DFT results

* monoclinic Ga2In2STe5 in #8, neutral S-on-Te antisite defect (S_Te) (next to 1 Ga and 2 In), 30-atom cell, μi = μi(pure element): HSE06 hybrid DFT (remark: doubtful: it includes the strain energy of another functional's geometry) ΔEf -0.4 eV
* hexagonal yttrium zinc nitride Y4ZnN3 in #194, neutral Y vacancy (V_Y) (6-fold site), 48-atom cell, μi = μi(pure element): r2SCAN meta-GGA ΔEf 4.5 eV
* InGa3Se3S, neutral Se vacancy (next to 1 Ga and 2 In) in a sheet, 32-atom cell, from the pure elements: PET-OMAD-S+D3(BJ) (machine-learned potential) ΔEf 1.5 eV
* tetragonal intermetallic TiV2Cr in #123, neutral vanadium-on-Cr antisite defect, 32-atom cell, μi = μi(pure element): DFT (PBEsol) ΔEf 0.1 eV